{"compound": "Sc2ZrIr", "space_group": "Pnma", "method": "r2SCAN meta-GGA", "Re(ε) at 633 nm": -1.3, "ε″(633 nm)": 19}
{"compound": "Rh2AuAl", "space_group": "P4/mmm", "method": "r2SCAN meta-GGA", "Re(ε) at 633 nm": -3.0, "ε″(633 nm)": 19}
{"compound": "Mn2RhRu", "space_group": "P4/mmm", "method": "r2SCAN meta-GGA", "Re(ε) at 633 nm": -6.6, "ε″(633 nm)": 22}
{"compound": "Heusler FeGaNi2", "method": "r2SCAN meta-GGA", "Re(ε) at 633 nm": 2.9, "ε″(633 nm)": 22}
{"compound": "Ca2IrSi", "space_group": "Amm2", "method": "r2SCAN meta-GGA", "Re(ε) at 633 nm": -5.7, "ε″(633 nm)": 19}
{"compound": "HfPtSi", "space_group": "Pnma", "method": "r2SCAN meta-GGA", "Re(ε) at 633 nm": 11, "ε″(633 nm)": 23}
{"compound": "Bi2La4N2S", "space_group": "C2/m", "method": "r2SCAN+rVV10", "Re(ε) at 633 nm": 11, "ε″(633 nm)": 4.1}
{"compound": "NiSb2Tb", "space_group": "P4/nmm", "method": "r2SCAN meta-GGA", "Re(ε) at 633 nm": -1.6, "ε″(633 nm)": 9.1}
{"compound": "CSbY2", "space_group": "P63/mmc", "method": "r2SCAN meta-GGA", "Re(ε) at 633 nm": 2.0, "ε″(633 nm)": 12}
{"compound": "Au4Sn2Sr3", "space_group": "C2/m", "method": "r2SCAN meta-GGA", "Re(ε) at 633 nm": -2.3, "ε″(633 nm)": 16}
{"compound": "Ge2Sn2Sr3", "space_group": "Immm", "method": "r2SCAN meta-GGA", "Re(ε) at 633 nm": 7.3, "ε″(633 nm)": 8.2}
{"compound": "Ag2LaMg3", "space_group": "P6/mmm", "method": "r2SCAN meta-GGA", "Re(ε) at 633 nm": -14, "ε″(633 nm)": 13}
{"compound": "Rh2Y3Zn9", "space_group": "Immm", "method": "r2SCAN meta-GGA", "Re(ε) at 633 nm": -12, "ε″(633 nm)": 15}
{"compound": "CuIrSn4", "space_group": "I4/mcm", "method": "r2SCAN meta-GGA", "Re(ε) at 633 nm": 7.3, "ε″(633 nm)": 33}
{"compound": "CuLa8Sn2", "space_group": "C2/m", "method": "r2SCAN meta-GGA", "Re(ε) at 633 nm": -4.5, "ε″(633 nm)": 19}
{"compound": "Al3CuGe2ScY2", "space_group": "Amm2", "method": "r2SCAN meta-GGA", "Re(ε) at 633 nm": 1.5, "ε″(633 nm)": 26}
{"compound": "ZrTiCu2Ge4", "space_group": "P4mm", "method": "r2SCAN meta-GGA", "Re(ε) at 633 nm": 4.3, "ε″(633 nm)": 25}
{"compound": "BaCuGa", "space_group": "P213", "method": "r2SCAN meta-GGA", "Re(ε) at 633 nm": -3.1, "ε″(633 nm)": 19}
{"compound": "AuHf2Zn16", "space_group": "R3m", "method": "r2SCAN meta-GGA", "Re(ε) at 633 nm": 5.3, "ε″(633 nm)": 27}
{"compound": "CaIrPdSn2", "space_group": "P4/nmm", "method": "r2SCAN meta-GGA", "Re(ε) at 633 nm": -9.2, "ε″(633 nm)": 9.5}
{"compound": "AuSiTh", "space_group": "P-6m2", "method": "r2SCAN meta-GGA", "Re(ε) at 633 nm": 10, "ε″(633 nm)": 14}
{"compound": "BaGa8Pd4", "space_group": "I4/mmm", "method": "r2SCAN meta-GGA", "Re(ε) at 633 nm": -2.8, "ε″(633 nm)": 26}
{"compound": "Cu3GeMg2", "space_group": "R-3m", "method": "r2SCAN meta-GGA", "Re(ε) at 633 nm": -20, "ε″(633 nm)": 21}
{"compound": "MgIn3Bi2", "space_group": "I41/amd", "method": "r2SCAN+rVV10", "Re(ε) at 633 nm": -15, "ε″(633 nm)": 30}
{"compound": "Ni9Sn2Zr", "space_group": "P4/mmm", "method": "r2SCAN meta-GGA", "Re(ε) at 633 nm": -9.4, "ε″(633 nm)": 23}
{"compound": "LaPd4Sn2Y", "space_group": "P-6m2", "method": "r2SCAN meta-GGA", "Re(ε) at 633 nm": -3.1, "ε″(633 nm)": 5.2}
{"compound": "Ag3Pt3Te8", "space_group": "R-3m", "method": "r2SCAN+rVV10", "Re(ε) at 633 nm": 4.0, "ε″(633 nm)": 15}
{"compound": "LaNNi2Sn", "space_group": "Cmcm", "method": "r2SCAN meta-GGA", "Re(ε) at 633 nm": -0.90, "ε″(633 nm)": 13}
{"compound": "NiS2Zr6", "space_group": "P-62m", "method": "r2SCAN meta-GGA", "Re(ε) at 633 nm": -0.88, "ε″(633 nm)": 25}
{"compound": "GdSi", "space_group": "Pnma", "method": "r2SCAN meta-GGA", "Re(ε) at 633 nm": 6.0, "ε″(633 nm)": 14}
{"compound": "Al2Ca3Ge4", "space_group": "C2/m", "method": "r2SCAN meta-GGA", "Re(ε) at 633 nm": 11, "ε″(633 nm)": 14}
{"compound": "La4Pt2Cu5", "space_group": "P2/m", "method": "r2SCAN meta-GGA", "Re(ε) at 633 nm": -3.8, "ε″(633 nm)": 13}